DFT results

Q: What does DFT-r2SCAN give for the (001) face of MnFe (Pmma) (slab: large)?
A: The Ead of N using r²SCAN is -1.14 eV, the Ead of O using r²SCAN is -0.84 eV and the E_ads(N) − E_ads(O) (r2SCAN) is -0.298 eV.

Q: What does DFT-r2SCAN give for the (001) face of Ti₂TaMo₂ (I4/mmm) (slab: large)?
A: The Ead of N using r²SCAN is -3.06 eV, the Ead of O using r²SCAN is -2.87 eV and the E_ads(N) − E_ads(O) (r2SCAN) is -0.191 eV.